Calculated properties

Task: estimate the DFT (PBEsol) result for 6-atom Nb nucleus on a Rh(111) substrate (unreacted with the surface) (remark: the same calculation in r2SCAN+rVV10 missed its lab check).
Answer: energy of the heaped or upright form less the flat-lying form 1.03 eV

Task: estimate the DFT (PBEsol) result for Ge at the Cu(111)/β-Si3N4(0001) coincidence interface (one solute atom per 0.50 nm², matched at 9:1 surface cells, rotated by 0°, Si3N4 strained by -0.3% and -0.3%) (remark: the same calculation in r2SCAN missed its lab check; an idealized interface, with no sites tried inside the Si3N4; the fracture surfaces are metastable; the conductor would break within itself first; holds only for this coverage, as the guest rebuilds the face; includes a transfer of charge that parted faces wouldn't have).
Answer: Rice-Wang change in the work of separation per solute atom (negative if embrittling) (solute on the Si3N4 fracture surface) -0.28 eV

Q: What does RPBE//r2SCAN+rVV10 give for the reaction N-AlCl2* + NH3 + NH3 → N-AlCl(NH2)* + NH3·HCl (co-reactant's ligand exchange; following N-H* + AlCl3 → N-AlCl2* + HCl; the grafted Al is bonded to one N and two NH2 of the surface) on β-Si3N4 (0001) surface with NH2 and NH densities of 6.0 and 6.0 nm⁻², respectively (1.50 nm² cell) (remark: not checked against measurements)?
A: The co-adsorption energy of both molecules before reaction (negative if bound) is -0.11 eV.

Q: What does DFT (r2SCAN) give for the Sr_Hf–Cu_i center in monoclinic HfO2 (charge -1)?
A: The Bader charge of O (one atom 3.7 Å from the defect's centre) is -1.34 e, the Bader charge of O (one atom 3.8 Å from the defect's centre) is -1.37 e and the Bader charge of O (one atom 4.3 Å from the defect's centre) is -1.35 e.

Q: What does G₀W₀@r2SCAN + r2SCAN relaxation energies give for the point defect Pd_i in ordered inverse spinel Zn2SnO4 (P4122) (remark: a lower state may be missing; less sure for a partly filled d or f shell; an unsure finite-size correction; the host's gap may be too narrow; not converged with the cell's size; not checked against measurements)?
A: The transition level above valence band (+4/+3) is 0.87 eV.

Task: estimate the HISS result for an N vacancy near the interface of HfO2 on GaN(0001) (1.5 Å into the GaN from interface 1, the Ga face, (0001), of GaN against HfO2) (remark: one site in one model; the defect moves or rebonds away from this site; includes a wider rearrangement of the stack; the same calculation in HSE06 missed its lab check).
Answer: transition level above valence band of GaN (+3/+1) 1.97 eV

Q: What does DFT (PBEsol) give for a single Nb adatom on Zr(0001)?
A: The energy change on exchange with a surface atom is -1.037 eV.

Task: estimate the DFT (PBEsol) result for Pt at the fcc Cu Σ5 (310)[001] symmetric tilt GB (one solute atom per 0.81 nm²) (remark: the same calculation in r2SCAN missed its lab check).
Answer: segregation energy from a substitutional site in bulk Cu (negative if bound) (most stable site) -0.38 eV

Task: estimate the r2SCAN ΔSCF on r2SCAN+rVV10 geometries result for an O atom (bonded to C and Ti; accepting 2 H bonds from O; one of 4 alike) of intact adsorbed Ti(OMe)4 on hydroxylated alpha-phase Al2O3 (0001) with 15.3 × 10¹⁴ bridging OH groups per cm² (coverage 0.73 per nm²) (remark: not checked against measurements).
Answer: core-level O 1s binding-energy shift (relative to O bonded to C and Ti in gaseous Ti(OMe)4) -0.83 eV, initial-state part of the O 1s shift (relative to O bonded to C and Ti in gaseous Ti(OMe)4) 0.08 eV and final-state (screening) part of the O 1s shift (relative to O bonded to C and Ti in gaseous Ti(OMe)4) -0.91 eV

Task: estimate the r2SCAN+rVV10 with HSE06 band edges + a polaron self-interaction correction result for the point defect Bi_Te in zinc-blende CdTe (F-43m) (in the growth that favours it most, with chemical potentials relative to the elements of 0 eV for Bi and -1.03 eV for Te) (remark: not checked against measurements).
Answer: formation energy with Fermi level at valence band top (charge 0) 1.09 eV

Q: What does hybrid DFT (HSE06) give for the C_O–Y_Hf center in HfZrO4 (Pc) (an ordered alloy, in its lowest form at each charge) (remark: a charge isn't stable at this strain; not checked against measurements)?
A: The change in formation energy at +2% biaxial strain in the (001) plane (charge -1, Fermi level at the valence band top) is -139 meV.

Task: estimate the r2SCAN on r2SCAN+rVV10 geometries result for an F atom (bonded to C; one of 2 alike) of intact adsorbed CHF3 on clean (100) facet of the cubic polymorph of TaN (distorted structure) (coverage 0.65 per nm²) (remark: the thin slab distorts; the surface is metastable, as it has a lower form; the hole is probably overscreened in this small cell).
Answer: Bader charge of F (with the core hole, counting its charge) -0.04 e and adsorbate's gain of Bader electrons with the core hole (which overstates the charge transfer) 0.50